First-principles data

Task: estimate the r²SCAN result for Cd4MnPd5 (P4/mmm) (remark: not the ground state).
Answer: ΔE_f -0.47 eV per atom

Task: estimate the r²SCAN result for SnGaH5 (Immm).
Answer: cell volume per atom 11.8 Å³/atom

Task: estimate the r²SCAN result for SrAcFeO4 (I4mm) (up-up-down spin configuration) (remark: doubtful).
Answer: energy relative to the FM-initialized state -115.8 meV per Fe atom

Task: estimate the GGA-PBEsol result for PbMn2F6 (P-31m) (antiferromagnetic order between adjacent (0001) planes).
Answer: cell volume per atom 15.3 Å³/atom

Task: estimate the r²SCAN result for Sc4SnAsTe2 (P2/m).
Answer: Sn-site bond length averaged over the 6 nearest neighbours 2.846 Å

Task: estimate the GGA-PBEsol result for Ti4AuAsP2 (P-6m2).
Answer: ΔE_f -0.95 eV per atom

Task: estimate the GGA-PBEsol result for PbZn2SnS4 (Pmmm).
Answer: average DOS within approximately ±0.2 eV of the Fermi level 0.203 states/eV per atom

Task: estimate the GGA-PBEsol result for SrBiFeNbO6 (R3).
Answer: ΔE_f -2.11 eV per atom

Task: estimate the r²SCAN result for LaCu4Sn2 (I4/mcm).
Answer: elastic stiffness c33 227.0 GPa, elastic stiffness c44 37.55 GPa, Poisson's ratio (Hill) 0.327, polycrystalline longitudinal elastic wave velocity v_l 4.285 km/s, transverse acoustic velocity v_T in polycrystalline form 2.174 km/s and θ_D from the mean sound velocity 275.7 K

Task: estimate the r²SCAN result for VW3O8 (Immm) (ε_[001] = -3.6%, uniaxial).
Answer: cell volume per atom 10.8 Å³/atom

Task: estimate the DFT-LDA result for Fe2NiB (Pnma) ([001], [100] shear strain component = +3%).
Answer: net magnetic moment μ 1.06 μ_B/atom

Q: What does SevenNet-l3i5 (machine-learned potential) give for Ru4Co5 (I4/mmm) (remark: doubtful: it relaxed to a cell whose proportions differ from the given one's by over 8%; without LO-TO splitting)?
A: The highest-frequency Γ mode without LO–TO splitting is 292 cm⁻¹.

Task: estimate the r²SCAN result for ScInB2O6 (R-3).
Answer: CBM effective mass 0.68 mₑ

Task: estimate the DFT-LDA result for Mo15Sn2Se19 (R-3c) (-3% biaxial strain in the (0001) plane, other dimensions held).
Answer: calculated band gap E_g 0.00 eV

Q: What does GGA-PBEsol give for SrP6 (Fddd) (at 2 GPa)?
A: The cell volume per atom is 18.9 Å³/atom.

Task: estimate the GGA-PBEsol result for CuGa2AsSe2 (I-4m2).
Answer: cell volume per atom 22.0 Å³/atom

Q: What does OFR2 give for NbTe2 (Pa-3) (remark: doubtful: it includes the strain energy of another functional's geometry)?
A: The ΔE_f is -0.12 eV per atom.

Task: estimate the BEEF-vdW result for YScSi (I4/mmm) (remark: doubtful: the average over energy may be far from the value at the Fermi level itself, and can even change the other way).
Answer: average DOS within approximately ±0.2 eV of the Fermi level 1.277 states/eV per atom

Task: estimate the HSE result for Mg3MoO6 (C2/m).
Answer: ΔE_f -2.42 eV per atom

Task: estimate the r²SCAN result for Ti4InAs3 (P63/mmc) (+3% biaxial strain in the (11-20) plane, other dimensions held).
Answer: avg. NN distance r_NN 2.622 Å, shortest In–neighbor distance in the first coordination shell 3.060 Å and distance from indium to the furthest atom in its first coordination sphere 3.084 Å

Task: estimate the HSE result for Ni3Ag6Sn2Bi (P3m1) (fixed Ni3Cu6Sn2Bi cell).
Answer: average DOS within approximately ±0.4 eV of the Fermi level 0.254 states/eV per atom

Task: estimate the r²SCAN result for Be3Hg3SeTe5 (P3m1).
Answer: lattice constant a 4.241 Å, c-axis lattice parameter 21.43 Å, ρ 6.695 g/cm^3, avg. NN distance r_NN 2.521 Å, shortest Se–neighbor distance in the first coordination shell 2.214 Å and distance from selenium to the furthest atom in its first coordination sphere 2.214 Å

Q: What does GGA-PBEsol give for PuGe3 (P4/mmm)?
A: The average DOS within approximately ±0.4 eV of the Fermi level is 1.185 states/eV per atom and the maximum local spin moment is 4.569 Bohr magnetons.

Q: What does DFT-LDA give for Y3ScGa2Se6 (Cm) (+1.6% biaxial strain in the (100) plane)?
A: The average DOS within approximately ±0.4 eV of the Fermi level is 0.494 states/eV per atom.

Q: What does r²SCAN give for Ba2Au2Sn (C2/c)?
A: The lattice constant a is 11.14 Å, the unit-cell parameter b is 6.257 Å, the c-axis lattice parameter is 9.024 Å, the ρ is 8.641 g/cm^3, the avg. NN distance r_NN is 3.061 Å and the β angle of the conventional unit cell is 105.9 deg.

Task: estimate the HSEsol result for HfTi2N3 (P21/m).
Answer: calculated band gap E_g 0.00 eV

Task: estimate the GGA-PBEsol result for NbNi2Al8 (Immm) (+3% (100) biaxial strain).
Answer: elastic strain energy 14.56 meV/atom and mean in-plane stress (negative in compression) 5.141 GPa

Task: estimate the GGA-PBEsol result for In2Cu2BiSb (P-4m2).
Answer: ΔE_f 0.05 eV per atom

Task: estimate the r²SCAN result for ZnCdVN3 (Cm).
Answer: CBM effective mass 0.89 mₑ

Q: What does rVV10 give for XeCl4 (I4/m) (at 4 GPa)?
A: The elastic stiffness c44 is -0.76 GPa.

Task: estimate the GGA-PBEsol result for rocksalt ZrN ([001], [110] shear strain component = +2.25%).
Answer: average DOS within approximately ±0.2 eV of the Fermi level 0.323 states/eV per atom, ⟨v_F⟩ 10.28 10⁵ m/s, elastic strain energy 1.901 meV/atom and shear stress 2.468 GPa

Q: What does SevenNet-0 (machine-learned potential) give for TiIr2Ni (I-4m2)?
A: The elastic stiffness c44 is 81.82 GPa and the Poisson's ratio (Hill) is 0.399.